Computed values

NaCuTe in I4mm was studied in r2SCAN+rVV10, where its magnetic moment equals 0.00 μB/atom.
Within r2SCAN, LuYAl2O6 in Pmc21 is found to have a magnetic moment of 0.00 μB/atom.
Pd$_{7}$Ga$_{3}$ in C2/m was studied in r2SCAN, where its magnetic moment equals 0.00 μB/atom.
NaZn$_{4}$Sb$_{3}$ in P4/mmm was studied in PBE, where its magnetic moment equals 0.00 μB/atom.
NaLaRe$_{2}$O$_{6}$ in Pmn2$_{1}$ was studied in r2SCAN, where its magnetic moment equals 0.00 μB/atom.
CuTiF$_{6}$ in P$\bar{1}$ was studied in r2SCAN+U, where its magnetic moment equals 0.00 μB/atom.
La$_{5}$Ni$_{2}$Sn in I4/mcm was studied in PBEsol, where its magnetic moment equals 0.00 μB/atom.
Within r2SCAN+U, Sr2FeWO6 in P4cc is found to have a magnetic moment of 0.00 μB/atom.
Na$_{2}$GeTeO$_{6}$ in P$\bar{3}$1c was studied in PBE, where its magnetic moment equals 0.00 μB/atom.
CsSbSiS$_{4}$ in P2$_{1}$ was studied in PBE, where its magnetic moment equals 0.00 μB/atom.
Within r2SCAN+rVV10, Rb$_{3}$SiTe$_{4}$ in Cmcm is found to have a magnetic moment of 0.12 μB/atom.
Ra3Er4O9 in R-3 was studied in r2SCAN (remark: 4f moments left out), where its magnetic moment equals 0.00 μB/atom.
LiCa$_{2}$FeN$_{2}$ in I$\bar{4}$2m was studied in r2SCAN, where its magnetic moment equals 0.00 μB/atom.
Within r2SCAN, BiF$_{3}$ in Cmcm is found to have a magnetic moment of 0.00 μB/atom.
Within PBE, UB$_{8}$ in R$\bar{3}$m is found to have a magnetic moment of 0.00 μB/atom.
Ba$_{2}$PbO in I4/mcm was studied in PBE, where its magnetic moment equals 0.00 μB/atom.